Formula, Space group, System, Theory, Remark, "Defect–dislocation interaction energy, attraction counted as positive, Fermi energy 0.15 eV above the valence band edge [eV]", "Defect–dislocation interaction energy, attraction counted as positive, Fermi energy 0.54 eV above the valence band edge [eV]"
silicon, Fd-3m, "interstitial B at the Frank partial of vacancy type, Burgers vector 1/3⟨111⟩, line along ⟨110⟩, fault plane (111), core structure: 5/7 ring, with every atom fourfold, one defect per 15.4 Å of line", r2SCAN meta-GGA, this method missed its lab check, 2.00, 2.60